HISS+SOC predicts that La3CuSiSe7 (P63) has a theoretical band gap of 2.46 eV. optB86b-vdW predicts that ZnHg4STe4 (Imm2) has a theoretical band gap of 0.00 eV. DFT-HSE06 predicts that rhombohedral V3TaHf2N6 (R32) has a theoretical band gap of 0.00 eV. GLLB-SC predicts that trigonal W2InCsO8 (P-3m1) (biaxially strained by -1% in the (10-10) plane) has a theoretical band gap of 7.34 eV. DFT-HSE06 predicts that rhombohedral Ge5SSe3Te (R3m) has a theoretical band gap of 0.51 eV. M06-SX gives tetragonal Ag4TeSe (P4mm) a theoretical band gap of 0.86 eV. r2SCANh gives trigonal Zr2HfO6 (P-31m) a theoretical band gap of 4.73 eV. r2SCAN-L predicts that tetragonal PtRh2LaB (P4/mmm) has a theoretical band gap of 0.00 eV. mTASK predicts that monoclinic TiHfS4 (P2/m) has a theoretical band gap of 1.10 eV. DFT-HSE06 predicts that tetragonal Y2O2Te (I4/mmm) has a theoretical band gap of 1.65 eV. DFT-PBEsol gives tetragonal InZnY2 (P4/mmm) ([001] axis strained by +2.4%, remaining dimensions unchanged) a theoretical band gap of 0.00 eV. revTPSS predicts that orthorhombic ZnIrSr (Imma) has a theoretical band gap of 0.00 eV. DFT-HSE06 gives NbCoNiSi2 (I-4m2) a theoretical band gap of 0.00 eV. DFT-HSE06 predicts that hexagonal Sn2Al3RuY3 (P-62m) (cell parameters taken from Sc3RuAl3Sn2) has a theoretical band gap of 0.00 eV. DFT-HSE06 gives tetragonal Sn3CdSe4 (P4/mmm) a theoretical band gap of 0.00 eV. DFT-HSE06 predicts that hexagonal NbNiP2 (P63/mmc) has a theoretical band gap of 0.00 eV.